Simulation summary

compound, case, theory, remark, reaction enthalpy at 298 K [eV]
reaction 4 MoOCl3(g) → Mo(s) + 3 MoCl4(g) + 2 O2(g), -, ωB97M(2) with measured sublimation enthalpies, the same calculation in ωB97M-V missed its lab check, 9.72
the reaction 2 TaBr5(g) + 13/2 [AlH(CH3)2]2(g) → Ta2Al(s) + 5 Al(CH3)3(g) + 4 Al(CH3)2Br(g) + 3 Al(CH3)Br2(g) + 13/2 H2(g), -, ωB97M-V with measured sublimation enthalpies and rev-vdW-DF2's formation energy of the solid, this method missed its lab check, -2.24
the reaction Ir(EtCp)(chd)(g) + 9/4 (CH3)3CNH2(g) → Ir(s) + 79/8 C2H4(g) + 9/4 HCN(g), "chd: 1,3-cyclohexadiene", CCSD(T) with measured sublimation enthalpies, -, 9.37
reaction Ni(CH2CHCH2)Cp(g) + SiH3CH3(g) → NiSi(s) + CpH(g) + CH3CHCH2(g) + 1/2 H2(g) + CH3(g), -, ωB97M(2) with measured sublimation enthalpies and rev-vdW-DF2's formation energy of the solid, the same calculation in ωB97M-V missed its lab check, 1.38